First-principles data

With r²SCAN on r²SCAN+rVV10 geometries, we obtain for intact adsorbed SiMe3(OEt) on bare Ru(0001) (coverage 0.99 per nm²) (remark: at best metastable, as a reacted form is lower) a work function with the adsorbate of 3.60 eV. With ωB97M-V/SMD//B3LYP-D4 with 12 explicit outer waters, we obtain for [Ru(OH)$_3$(H$_2$O)$_3$]+ in water (S = 1 state in an octahedral environment) a mean total intrinsic atomic orbital charge on the outer waters of 0.36 e. With optB88-vdW//rev-vdW-DF2, we obtain for the gas-to-solid reaction forming one NiSi$_2$(s) from Ni(CH$_2$CHCH$_2$)$_2$(g) and 2 SiH$_4$(g), with 2 CH$_3$CHCH$_2$(g) and 3 H$_2$(g) as by-products (remark: this method missed its lab check, putting depositions too far uphill) an electronic reaction energy of -2.78 eV, a reaction free energy with each gas at 1 bar (200 °C) of -3.89 eV, a reaction free energy with each gas at 1 bar (300 °C) of -4.13 eV and a reaction free energy with each gas at 1 bar (400 °C) of -4.38 eV. Calculations on K adatom on free-standing monolayer 2H-WSe$_2$ with dielectric-dependent range-separated hybrid r²SCAN (remark: depends on the cell's size; such values missed their lab check) yield a transition level above valence band (0/-1) of 2.60 eV, a transition level below conduction band (0/-1) of -0.02 eV and a transition level relative to the vacuum level (0/-1) of -3.17 eV. Calculations on a C atom (in C12H14Hf; bonded to H, 2 C and Hf; one of 8 alike) of the adsorbed product of the step O-H* + O-Hf(MeCp)2(OMe)* → (O)2Hf(MeCp)2* + MeOH (earlier: Hf(MeCp)2Me(OMe) binds at O-H and loses Me as CH4) on amorphous SiO$_2$ with 4.1 OH groups/nm² (0.69 nm⁻² coverage) with PBEsol ΔSCF on r²SCAN+rVV10 geometries (remark: its lab check passed, but had no case like this; one small patch, and a learned potential made the glass; the surface is metastable, as it has a lower form; the product may have lower forms) yield a core-level C 1s binding energy (from the vacuum level of the adsorbate-free surface, calibrated to one measured line) of 290.21 eV. Calculations on a Ga atom (neighbours O at 1.82, 1.84, 2.05 and 2.07 Å; H at 1.68 Å; nearest metal Ga at 2.97 Å; 1.68 Å from the defect) at an O vacancy holding one H (charge -1; as H on metal; the missing O was bonded to 3 Ga; nearest metals Ga at 1.8 Å, Ga at 1.9 Å, Ga at 2.2 Å, Ga at 3.3 Å and Ga at 3.9 Å) in amorphous In-Ga-O with In:Ga = 1:5 with LAK ΔSCF on r²SCAN geometries (remark: not checked against measurements; a learned potential made the glass; metals trap two of the electrons, and in HSE06 such forms are almost never as stable as charge +1; without the cell's charged background, about 0.2 eV higher per unit of positive charge) yield a core-level Ga 2p binding-energy shift (relative to its element's mean in the defect-free film) of 0.01 eV. Calculations on a pair made of N on the O site and C on the Al site (NO–CAl) in corundum (Al$_2$O$_3$) (charge -1, spin 1/2, about C1 symmetry, nucleus: N with 1 C at 1.38 Å and 3 Al at 1.90 to 2.01 Å, part of the defect, 1.38 Å from the atom with the most spin) with PBEsol on HSE06 geometries (remark: this charge is never the stable one) yield an isotropic ¹⁴N hyperfine coupling a of -1.01 MHz, an axial ¹⁴N hyperfine coupling b (A∥ = a + 2b) of 5.86 MHz, a quadrupole coupling eQVzz/h of ¹⁴N of 3.04 MHz and a net spin on the atom (in its Voronoi cell) of 0.107 electrons. With ωB97X-D3(BJ), we obtain for gaseous IrH3⁻ (doublet, anion of: iridium trihydride) a zero-point energy of 0.475 eV. Calculations on the gas-phase dissociative ionization e⁻ + MoO2(OH)2 → MoO(OH)2 + O⁺ + 2 e⁻ with CCSD(T)//ωB97X-D3(BJ) (remark: not checked against measurements; a large triples correction; a ground state's spin is unsure) yield a thermochemical threshold energy at 0 K of 20.13 eV. Calculations on Ir on the Mo site (IrMo) in MoSi$_2$ [#139] with RPBE (remark: not checked against measurements) yield a formation energy relative to that of Ir's most stable site (extreme Mo-rich limit, where a native defect costs no energy) of 1.74 eV, a formation energy relative to that of Ir's most stable site (extreme Si-rich limit, where a native defect costs no energy) of 0.00 eV and a formation energy relative to that of Ir's most stable site (chemical potentials midway between their two extremes) of 0.00 eV. With binary-encounter-Bethe (BEB) theory on Hartree-Fock orbitals with an ωB97M-V threshold, we obtain for gaseous Ti(iPr)(OMe)3 (name: isopropyltrimethoxotitanium) (remark: not checked against measurements; Hartree-Fock's electronic state may differ from DFT's) a peak total electron-impact ionization cross section of 24.2 Å² and an electron energy at the peak of the ionization cross section of 82 eV. Calculations on the gas-phase reaction In(NEt2) → InH + EtN=CHMe with transition-state theory on ωB97M(2)//PBE0-D3(BJ) (remark: not checked against measurements; the saddle lies below the separated products) yield a log10 of the high-pressure rate constant in s⁻¹ (200 °C) of 0.1, a log10 of the high-pressure rate constant in s⁻¹ (300 °C) of 2.6 and a log10 of the high-pressure rate constant in s⁻¹ (400 °C) of 4.3.